First-principles data

r2SCAN meta-GGA gives the (110) MnAgAl₂ surface (space group P4/mmm, no. 123) (thickness t = 3.9 Å) (remark: doubtful) a mean density of states in a window of roughly ±0.2 eV centred on E_F of 0.505 states/eV per atom.
HSE12s gives the (010) Ta₂W₂C₃Si surface (space group C2/m, no. 12) (thickness t = 7.7 Å) a mean density of states in a window of roughly ±0.2 eV centred on E_F of 0.312 states/eV per atom.